Simulation summary

At the r²SCAN level, a Cu3Al(100) slab in Pmmn (8.3 Å thick film) shows a surface energy of 1.49 J/m².
According to HSE06, a neutral Cr vacancy (6-fold site) in a sheet of Cr3AlO4Cl4 (24-atom cell) (remark: doubtful) has an ionization potential of 7.22 eV.
At the PBEsol level, a PdAg3(11-20) slab in P-6m2 (4.2 Å thick film) shows a work function of 4.48 eV.
At the PBEsol+D3(BJ) level, a neutral O vacancy (VO) (site 2 of 3) in theta-aluminum oxide (Al-rich environment, 30 atoms per supercell) (remark: doubtful: it includes the strain energy of another functional's geometry) shows a defect formation energy of 1.30 eV.
At the PBE level, the (100) surface of HfO2 in P42/nmc (8.9 Å film) shows an electron affinity of 1.84 eV. Measurements on HfO2 (phase not stated) find an electron affinity of 2.5 eV.
At the PBE level, a PbSn4Te5(110) slab in I4/mmm (6.4 Å thick film) shows an electron affinity of 3.37 eV.
According to r²SCAN, a CdHgS2(11-20) slab in P3m1 (8.4 Å thick film) has an electron affinity of 4.55 eV.
At the PBE level, a neutral S interstitial (S_i) in potassium lutetium sulfide in R-3m (28-atom cell, μ_i = μ_i(pure element)) shows a defect formation energy of 1.61 eV.
According to PW91, a SnSiO4(010) slab in Cmmm (12.9 Å thick film) (remark: doubtful: it includes the strain energy of another functional's geometry) has a surface energy of 1.10 J/m².
According to PBEsol, a neutral Ag vacancy (6-fold site) in SrAg4AsSb in R3m (28-atom cell, from the pure elements) has a defect formation energy of 0.28 eV.
At the r²SCAN level, a neutral Al vacancy (VAl) (next to 1 N) in Ga4Al2N5P in P3m1 (36-atom cell, μ_i = μ_i(pure element)) shows a defect formation energy of 0.64 eV.
According to PBE+D3(BJ), a sheet of MoSSe in P-3m1 (number of layers: 2) has a cleavage energy of 0.54 J/m².
At the rev-vdW-DF2 level, Ge-site Al (AlGe) in GeSb2Se2Te2 in R3m (substitution level 1/4) shows a substitution energy of -0.28 eV.
According to PBE, a Si2CGe(100) slab in Pmn21 (12.4 Å thick film) has a mean distance to the nearest neighbour of 2.015 Å, a distance between the film's outermost nuclei of 11.59 Å and a shortest distance between two atoms of 1.794 Å.
According to r²SCAN, the (0001) surface of alpha-quartz SiO2 in P3221 (5.4 Å film) (remark: doubtful: it includes the strain energy of another functional's geometry) has a surface energy of 2.49 J/m². Measurements on SiO2 (quartz, P3121) find a mean surface energy of 0.78 J/m² (powder).
According to PBE+D3(BJ), the (10-10) surface of Al2GaB3N3P3 in P31m (14.3 Å film) has an electron affinity of 3.63 eV.